Computed values

beta-Si3N4 (P63/m), Re on Si's site, charge +2, spin 1/2, about Cs symmetry, nucleus: N with 2 Si at 1.79 Å and 1 Re at 1.87 Å, 1.87 Å from the atom with the most spin by r²SCAN on HSE06 geometries => quadrupole coupling eQVzz/h of ¹⁴N -1.56 MHz, net spin on the atom (in its Voronoi cell) 0.162 electrons
Ru substituting for Ti at the coincidence interface of C54 TiSi2(001) with Si-terminated 3C-SiC(111), area per solute 0.59 nm², commensurate at 3:7 surface cells, twist angle of 10.7°, in-plane strains of 1.6% and 1% in SiC, lattice axes labelled a < b < c by DFT (PBEsol) (remark: the same calculation in r2SCAN missed its lab check; an idealized interface, with no sites tried inside the SiC) => Rice-Wang change in the work of separation per solute atom (negative if embrittling) (solute on the TiSi2 fracture surface) 0.30 eV
amorphous In-Ga mixed oxide with a molar In-to-Ga ratio of 1:5, O atom (bonded to 2 In and 2 Ga; 2.68 Å from the defect) at interstitial H (charge +1; as a hydroxyl; nearest metals Ga at 2.3 Å, In at 2.4 Å, Ga at 2.5 Å, In at 2.7 Å and Ga at 2.8 Å) by r2SCAN meta-GGA (remark: not checked against measurements; a learned potential made the glass; without the cell's charged background, about 0.2 eV higher per unit of positive charge; with the core hole its sign may differ) => initial-state O 1s binding-energy shift (relative to its element's mean in the defect-free film) 0.76 eV, initial-state O 1s binding-energy shift (relative to the same atom without the defect) 0.13 eV
amorphous indium gallium zinc oxide with an atomic ratio of In:Ga:Zn = 2:1:3, O atom (of a hydroxyl; neighbours In at 2.20 Å (which has 6 O), In at 2.20 Å (5 O), In at 2.48 Å (4 O); H at 0.967 Å; 0.97 Å from the defect) at interstitial H (charge -1; as a hydroxyl; nearest metals In at 2.5 Å, In at 2.5 Å, Zn at 2.9 Å, In at 2.9 Å and Zn at 3.0 Å) by r²SCAN ΔSCF (remark: a learned potential made the glass; metals trap two of the electrons, and in HSE06 such forms are almost never as stable as charge +1; includes a lasting rearrangement of the glass; without the cell's charged background, about 0.2 eV higher per unit of positive charge) => core-level O 1s binding-energy shift (relative to its element's mean in the defect-free film) 1.42 eV
unpassivated (110) face of rutile-structured TiO2, ordered monolayer of the phosphonic acid C12H24F3O3P (R-PO(OH)2 → RPO3H* + H*, R = 12,12,12-trifluorododecyl, H* on a surface anion) by r²SCAN+rVV10 on rev-vdW-DF2 geometries (remark: not checked against measurements; sensitive to the slab's thickness; a small difference, which magnifies errors; at one density or more, protons moved, so the layer isn't quite the equation's product) => reaction energy per added molecule (on going from 2.61 to 3.49 per nm², negative if favourable) -2.8 eV
amorphous indium gallium zinc oxide with an atomic ratio of In:Ga:Zn = 1:3:2, Zn atom (bonded to 4 O at 1.88 to 2.24 Å), defect-free, melt-quenched sample 8 by r2SCAN meta-GGA (remark: such values missed their lab check; a learned potential made the glass) => quadrupole coupling C_Q of ⁶⁷Zn 34.0 MHz, field-gradient asymmetry η 0.55
clean (0001) surface of Co, reaction Br* + H* → HBr (ligand's removal by adsorbed hydrogen; following HBr → Br* + H*), periodic surface cell, 0.84 nm² by RPBE//r²SCAN+rVV10 (remark: not checked against measurements) => reaction energy (to the separated products) 1.57 eV, reaction energy (to the adsorbed products, before desorption) 1.73 eV, desorption energy of the gaseous product -0.15 eV
the gas-phase ion-pair formation e⁻ + Hf(SiCl3)(NMe2)3 → Hf(SiCl3)(NMe2)2⁺ (rearranged) + NMe2⁻ + e⁻ by ωB97M-V//ωB97X-D3(BJ) (remark: not checked against measurements) => thermochemical threshold energy at 0 K 9.05 eV
silica (SiO2) (P4_12_12), α-cristobalite, shear on (011) along [100], other stresses relaxed by r2SCAN meta-GGA => distance between the Si-O neighbours that the load stretches most (at 0% shear strain) 1.613 Å, distance between the Si-O neighbours that the load stretches most (at 1.4% shear strain) 1.614 Å, distance between the Si-O neighbours that the load stretches most (at 3.5% shear strain) 1.615 Å, distance between the Si-O neighbours that the load stretches most (at 7% shear strain) 1.617 Å, distance between the Si-O neighbours that the load stretches most (at 10.5% shear strain) 1.619 Å, distance between the Si-O neighbours that the load stretches most (at 14% shear strain) 1.622 Å
monoclinic hafnium oxide (P2_1/c), Hf-site In neighboring Hf-site Lu, charge -1, spin 1/2, about C1 symmetry, nucleus: O with 3 Hf at 2.05 to 2.15 Å, 2.65 Å from the atom with the most spin by r²SCAN on HSE06 geometries (remark: this charge is never the stable one) => quadrupole coupling eQVzz/h of ¹⁷O -1.72 MHz, net spin on the atom (in its Voronoi cell) 0.101 electrons
magnesium oxide (MgO), Mg-site Ga neighboring Mg-site Li, charge +1, spin 1/2, about Cs symmetry, nucleus: Ga with 6 O at 1.99 to 2.06 Å, part of the defect, 3.61 Å from the atom with the most spin by HSE06 hybrid DFT (remark: HSE06, which gave the structure, may spread the hole too far; the isotropic part lacks core polarization) => principal ⁶⁹Ga hyperfine value (smallest in size) -3.49 MHz, principal ⁶⁹Ga hyperfine value (middle in size) -4.44 MHz, principal ⁶⁹Ga hyperfine value (largest in size) -4.56 MHz
amorphous GeO2, reaction Ge-O + HCl → Ge-Cl + H-O of one molecule with one Ge-O bond, at one 1.74 Å bond picked as typical, with the attacked Ge bonded to 4 O, and the leaving O to 2 Ge at an angle of 127° to the bond by transition-state theory on r²SCAN+rVV10 (remark: not checked against measurements; a learned potential made the glass; other bonds change too; rough, as the saddle's unstable mode wasn't resolved; the attacked bond doesn't fully break; a higher saddle may lie on the way; no tunnelling or back reaction) => log10 of the prefactor in s⁻¹ (including the zero-point term, 25 °C) 9.6, log10 of the rate constant in s⁻¹ (once the molecule is beside the bond, 400 °C) 3.1, log10 of the rate per bond in s⁻¹ (in equilibrium with the gas at 1 bar, 400 °C) -0.3, log10 of the prefactor in s⁻¹ (including the zero-point term, 400 °C) 10.3, log10 of the rate constant in s⁻¹ (once the molecule is beside the bond, 900 °C) 6.3, log10 of the rate per bond in s⁻¹ (in equilibrium with the gas at 1 bar, 900 °C) 2.0